Simulation summary

DFT (r2SCAN) run on La6In2O (space group Fm-3m) finished: formation enthalpy = -0.97 eV atom⁻¹